formula & space group & case & theory & average outward breathing displacement of the defect's nearest neighbours [Å] & largest displacement of a host atom [Å] \\
\hline
Hf$_{5}$TiN$_{5}$ & C2/m, No. 12 & neutral N vacancy defect (Vac$_\text{N}$) (site 2 of 3), simulation box of 33 atoms & DFT (r2SCAN) & 0.043 & 0.122 \\
TiPt$_{6}$Sn & P4/mmm, No. 123 & neutral Ti vacancy defect (Vac$_\text{Ti}$), simulation box of 32 atoms & DFT (r2SCAN) & -0.004 & 0.062 \\